Simulation summary

O4ScTa (Cmmm, orthorhombic), neutral O-site vacancy (V(O)) (next to 2 Sc and 1 Ta), periodic cell with 24 atoms; HSE03; computed widest band gap in the vicinity of the Fermi level: 3.400 eV; computed ε(lowest unoccupied) − ε(highest occupied): 0.000 eV
YAlN2 (P3m1), (11-20) surface, 5.2 Å film; DFT (PBE); EA: 2.27 eV
InSb, (100) film, about 12 Å thick; DFT (PBE); electronic density of states near the Fermi level (within about 0.2 eV): 0.350 states/eV per atom
ZnSiP2 (R3m); DFT (PBE); computed electronic band gap: 0.00 eV [experiment: ZnSiP2 (chalcopyrite, I-42d): band gap 2.17 eV]
ZrWC2 (P-6m2); DFT (PBEsol); volume per atom: 11.2 Å^3/atom
Cu5Pt (010) (Cmmm, orthorhombic), film 5.4 angstroms in thickness; DFT (PBEsol) (remark: doubtful: the k-mesh, or the interpolation on it, may be too coarse); electronic density of states near the Fermi level (within about 0.2 eV): 0.256 states/eV per atom
NbSi6Ta2 (001) (C222, orthorhombic), film 6.6 angstroms in thickness; DFT (PBE); ⟨d_NN⟩: 2.615 Å; film thickness t from the outermost nuclear positions: 4.562 Å; shortest nearest-neighbor distance: 2.560 Å
zinc-blende CdTe (F-43m), (110) surface, 6.9 Å film; HSE06@PBE; EA: 3.45 eV [experiment: CdTe (zinc blende, F-43m): electron affinity 4.28 eV (300 K)]